DFT results

Calculations on ZnMg5Se5Te (No. 143) with HSE06 yield a theoretical lowest direct band-gap energy E_dir of 3.200 eV.
Calculations on SmAsSe (No. 129) (-2.4% biaxial strain in the (001) plane) with PBEsol yield a total magnetic moment per atom of 1.70 Bohr magnetons per atom.
Calculations on Al2Cu3Pt3 (No. 47) with r2SCAN yield an E_form of -0.62 eV atom⁻¹.
Calculations on Fr2AsOF5 (No. 107) (-0.8% uniaxial strain along [110]) with LDA yield a directionally averaged hole effective mass (harmonic mean) of 2.008 m₀.